crystal & symmetry & case & functional & remark & result \\
\hline
InAl$_2$ScN$_4$ & Cmmm, #65 & - & PBE & - & mean distance from Al to its 6 nearest neighbours 2.197 Å \\
tetragonal Zn$_2$BaAs$_2$ (1 0 1) surface & - & d$_{slab}$ = 3.9 Å & r²SCAN & - & ionization potential 4.12 eV \\
rocksalt magnesium monoxide & - & neutral hydrogen at an interstitial site ($\mathrm{H_{i}}$), supercell size: 32 atoms & LAK & - & net spin moment of the cell 1 μB; largest spin moment on one atom 0.311 μB \\
gold diantimonide (0 0 1) surface & Pa$\bar{3}$, #205 & d$_{slab}$ = 10.0 Å & MACE-MPA-0 (machine-learned potential) & - & surface energy 0.35 J/m2 \\
Al$_5$CuMo$_2$ & P4/mmm, #123 & neutral aluminum vacancy ($\mathrm{V_{Al}}$) (next to 6 Al, 2 Cu and 4 Mo), 32-atom supercell, referenced to the pure elements & PW91 & doubtful: it includes the strain energy of another functional's geometry & formation energy 2.82 eV \\
KO3Br & R3m & (11-20) surface, 12.1 Å film & PBEsol & - & electron affinity 2.38 eV \\
GaAlSb2 & Pm & In substituting for Ga (site 2 of 3), 1 in 6 & r²SCAN & - & substitution energy 0.08 eV \\
B27 titanium monosilicide (1 0 0) surface & - & d$_{slab}$ = 6.5 Å & PBEsol & - & surface energy 2.57 J/m2 \\
AlGa$_3$P$_3$As & P3m1, #156 & neutral aluminum-on-phosphorus antisite ($\mathrm{Al_{P}}$) (next to 1 Al and 3 Ga), 32-atom supercell, referenced to the pure elements & PBEsol & doubtful & formation energy 2.90 eV \\
MgTa2O6 & Amm2 & - & PBEsol & doubtful & hole mass (harmonic mean over directions) 3.306 m_e \\
D019 Co$_3$Mo (10$\bar{1}$0) surface & - & d$_{slab}$ = 8.8 Å & r2SCAN+rVV10 & doubtful: it includes the strain energy of another functional's geometry & surface energy 3.09 J/m2 \\
rocksalt cadmium(II) selenide (0 0 1) surface & - & d$_{slab}$ = 14.3 Å & PW91 & doubtful & density of states within about 0.2 eV of the Fermi level 0.166 states/eV per atom \\